{"formula": "cubic In2O3", "case": "technetium on the indium site, q = +1, S = 3/2, 6-fold coordinated In site with a mean O–In distance of 2.18 Å, approximate S6 symmetry", "xc": "HSE06", "spin population summed over all In atoms [electrons]": 0.07, "spin population summed over all O atoms [electrons]": 0.45, "spin population summed over all Tc atoms [electrons]": 2.48}